Simulation summary

Task: estimate the optB88-vdW//rev-vdW-DF2 result for Al(CH3)3 adsorbed on Al/Ni-terminated NiAl(110) precovered with 1.2 iPr-dad per nm² (1.64 nm² cell, iPr-dad: 1,4-diisopropyl-1,4-diazabutadiene) (remark: the same calculation in rev-vdW-DF2 missed its lab check on clean surfaces).
Answer: adsorption energy (negative if bound) -1.17 eV

Q: What does r2SCAN+rVV10//rev-vdW-DF2 give for N2 adsorbed on the Mo(110) surface with 2.3 preadsorbed Cp ligands per nm² (surface cell area 1.75 nm²) (remark: the same calculation in rev-vdW-DF2 missed its lab check on clean surfaces)?
A: The adsorption energy (negative if bound) is -1.85 eV.

Q: What does r2SCAN+rVV10//rev-vdW-DF2 give for adsorbed SiH2I2 on CoSi(100) (mixed Co/Si termination, 13.7 Si/nm² preadsorbed) (surface cell area 1.17 nm²) (remark: the same calculation in rev-vdW-DF2 missed its lab check on clean surfaces; the slab's lower magnetic state isn't used)?
A: The adsorption energy (negative if bound) is -0.61 eV.

Q: What does rev-vdW-DF2 give for AlCl3 adsorbed on Al/Cu-terminated η2-CuAl(001) (axes b < c < a) (remark: this method missed its lab check)?
A: The adsorption energy (negative if bound) is -2.21 eV and the formation energy (against Al(s), HCl(g) and H2(g)) is -5.22 eV.

Task: estimate the RPBE//rev-vdW-DF2 result for Al(N(CH3)2)3 adsorbed on Al-terminated θ-CuAl2(001) precovered with 3.3 (Cp) per nm² (surface cell area 1.83 nm²) (remark: the same calculation in rev-vdW-DF2 missed its lab check on clean surfaces).
Answer: adsorption energy (negative if bound) 0.54 eV

Q: What does rev-vdW-DF2 give for Ru(cymene)(tmm) adsorbed on Ru(0001) precovered with 1.9 tmm per nm² (1.59 nm² cell, cymene: p-cymene, tmm: trimethylenemethane) (remark: this method missed its lab check on clean surfaces)?
A: The adsorption energy (negative if bound) is -0.99 eV.

Q: What does vdW-DF2 give for ZrCl4(ads) on the clean (001) surface of tetragonal W2N isotypic with β-Mo2N (adsorbed without dissociation, 0.68/nm²) (remark: the same calculation in r2SCAN+rVV10 missed its lab check; the surface is metastable, as it has a lower form)?
A: The adsorption energy (negative if bound) is -3.35 eV.

Task: estimate the optB88-vdW//rev-vdW-DF2 result for adsorbed Si2H6 on Me-amd-precovered (2.5 nm⁻²) Rh(111) (1.57 nm² cell, Me-amd: N,N'-dimethylacetamidinate) (remark: the same calculation in rev-vdW-DF2 missed its lab check on clean surfaces; it may split as it lands).
Answer: adsorption energy (negative if bound) -0.38 eV

Q: What does RPBE-D3//r2SCAN+rVV10 give for ZrCl4 on F-terminated Si(111), all top-layer Si dangling bonds capped by F (adsorbed without dissociation, 0.87/nm²) (remark: not checked against measurements; an idealized termination; at best metastable, as a reacted form is lower in r2SCAN+rVV10)?
A: The adsorption energy (negative if bound) is -0.25 eV.

Q: What does optB88-vdW//rev-vdW-DF2 give for SiCl4 adsorbed on the Si-terminated NiSi2(111) surface precovered with 13.0 Si atoms/nm² (surface cell area 1.15 nm²) (remark: the same calculation in rev-vdW-DF2 missed its lab check on clean surfaces)?
A: The adsorption energy (negative if bound) is -0.60 eV and the change in adsorption energy from the clean surface (positive if weaker) is -0.08 eV.

Task: estimate the r2SCAN+rVV10//rev-vdW-DF2 result for Ti(CH3)2Cp2 adsorbed on Si-terminated C54-TiSi2(111) precovered with 3.9 N(CH3)2 per nm² (surface cell area 1.82 nm²) (remark: the same calculation in rev-vdW-DF2 missed its lab check on clean surfaces; the search may have missed a lower arrangement of the layer).
Answer: adsorption energy (negative if bound) -0.61 eV and change in adsorption energy from the clean surface (positive if weaker) 0.09 eV

Task: estimate the RPBE//rev-vdW-DF2 result for SiHCl3 adsorbed on Si-terminated tetragonal MoSi2(112) precovered with 3.6 (Cp) per nm² (surface cell area 1.65 nm²) (remark: the same calculation in rev-vdW-DF2 missed its lab check on clean surfaces; the search may have missed a lower arrangement of the layer).
Answer: adsorption energy (negative if bound) 0.27 eV

Task: estimate the RPBE-D3//r2SCAN+rVV10 result for WCl5 adsorbed on chlorinated monoclinic HfO2(-111), with 2.3 terminal Cl and 6.9 bridging Cl per nm² (coverage 0.76 per nm², intact) (remark: not checked against measurements).
Answer: adsorption energy (negative if bound) -0.52 eV

Q: What does optB88-vdW//rev-vdW-DF2 give for adsorbed Ni(CO)4 on the Ni-terminated δ-phase Ni2Si(100) slab (lattice parameters b < a < c) with a preadsorbed Si coverage of 13.4 nm⁻² (surface cell area 1.05 nm²) (remark: the same calculation in rev-vdW-DF2 missed its lab check on clean surfaces; the surface itself rearranges)?
A: The adsorption energy (negative if bound) is -1.13 eV.

Task: estimate the rev-vdW-DF2 result for a SiCl4 adsorbate on Si-terminated CoSi2(111) bearing 9.0 Cl atoms nm⁻² (surface cell area 1.12 nm²) (remark: this method missed its lab check on clean surfaces; the surface itself rearranges; may include a further rebuilding of the surface).
Answer: adsorption energy (negative if bound) -0.33 eV and change in adsorption energy from the clean surface (positive if weaker) 0.07 eV

Q: What does RPBE//rev-vdW-DF2 give for H2O/Ir(211) with 1.6 acac nm⁻² preadsorbed (1.82 nm² cell, acac: acetylacetonate) (remark: the same calculation in rev-vdW-DF2 missed its lab check on clean surfaces; the layer rearranges into a lower form than its reference; the search may have missed a lower arrangement of the layer)?
A: The adsorption energy (negative if bound) is -0.33 eV.